With r²SCAN, we obtain for the (110) surface of Sr3PbTe4 (P4/mmm) (9.8 Å film) a valence band maximum below the vacuum level of 4.66 eV.